1. a-In-Zn-O (cation ratio In:Zn = 5:1), In atom (bonded to 6 O at 2.13 to 2.43 Å), quenched sample no. 7, free of defects: r2SCAN (remark: such values missed their lab check, which had only other elements; a learned potential made the glass) quadrupole coupling C_Q of ¹¹⁵In 178 MHz, field-gradient asymmetry η 0.73
2. amorphous 2:3:1 indium-gallium-zinc oxide, In atom (bonded to 6 O; to 5 O without the defect; 3.80 Å from the defect) at an O vacancy (charge +2; the missing O was bonded to 1 In, 1 Ga and 1 Zn; nearest metals Zn at 1.7 Å, Ga at 1.9 Å, In at 2.3 Å, Ga at 3.5 Å and Ga at 3.8 Å): r2SCAN (remark: such values missed their lab check, which had only other elements; a learned potential made the glass) quadrupole coupling C_Q of ¹¹⁵In -147 MHz, field-gradient asymmetry η 0.51
3. a-In-Ga-O (cation ratio In:Ga = 1:5), In atom (with a share of the trapped electrons; neighbours O at 2.10, 2.14 and 2.34 Å; H at 2.43 Å; nearest metal Ga at 2.48 Å; 1.84 Å from the defect) at an O vacancy holding one H (charge -1; as H on metal; the missing O was bonded to 1 In and 2 Ga; nearest metals In at 1.8 Å, Ga at 2.0 Å, Ga at 2.2 Å, Ga at 3.3 Å and Ga at 3.5 Å): HSE06 on r2SCAN geometries (remark: such values missed their lab check, which had only other elements; a learned potential made the glass; metals trap two of the electrons, and in HSE06 such forms are almost never as stable as charge +1) quadrupole coupling C_Q of ¹¹⁵In -483 MHz, field-gradient asymmetry η 0.60
4. amorphous In-Ga-Zn oxide (In:Ga:Zn = 3:2:1), In atom (bonded to 6 O; 2.56 Å from the defect) at interstitial H (charge -1; as a hydroxyl; nearest metals In at 2.6 Å, Ga at 2.6 Å, In at 2.6 Å, In at 2.6 Å and Ga at 2.9 Å): LAK on r2SCAN geometries (remark: such values missed their lab check, which had only other elements; a learned potential made the glass; it may ionize in a larger cell; metals trap two of the electrons, and in HSE06 such forms are almost never as stable as charge +1) quadrupole coupling C_Q of ¹¹⁵In 232 MHz
5. amorphous In-Ga oxide (In:Ga = 2:1), In atom (bonded to 5 O at 2.06 to 2.24 Å) (the lower in coupling of 2 such), defect-free, quenched sample 4: r2SCAN (remark: such values missed their lab check, which had only other elements; a learned potential made the glass) quadrupole coupling C_Q of ¹¹⁵In -195 MHz, field-gradient asymmetry η 0.40
6. amorphous InGaZnO4 quenched at 3 K/ps, In atom (bonded to 5 O at 2.04 to 2.26 Å), quenched sample no. 6, free of defects: HSE06 on r2SCAN geometries (remark: such values missed their lab check, which had only other elements; a learned potential made the glass) quadrupole coupling C_Q of ¹¹⁵In 107 MHz
7. amorphous 3:1:1 indium-gallium-zinc oxide, In atom (bonded to 5 O; to 6 O without the defect; 2.46 Å from the defect) at an O vacancy holding one H (charge +1; as H on metal; the missing O was bonded to 2 In and 2 Zn; nearest metals Zn at 1.7 Å, Zn at 1.8 Å, In at 2.5 Å, In at 2.7 Å and Zn at 3.6 Å): r2SCAN (remark: such values missed their lab check, which had only other elements; a learned potential made the glass) quadrupole coupling C_Q of ¹¹⁵In -258 MHz, field-gradient asymmetry η 0.88
8. amorphous In-Ga-Zn oxide (In:Ga:Zn = 10:1:1), In atom (bonded to 6 O; 2.72 Å from the defect) at interstitial H (charge +1; as a hydroxyl; nearest metals In at 2.4 Å, In at 2.6 Å, In at 2.7 Å, In at 2.8 Å and In at 3.1 Å): r2SCAN (remark: such values missed their lab check, which had only other elements; a learned potential made the glass; the sign means little, as η is near 1) quadrupole coupling C_Q of ¹¹⁵In -251 MHz, field-gradient asymmetry η 0.90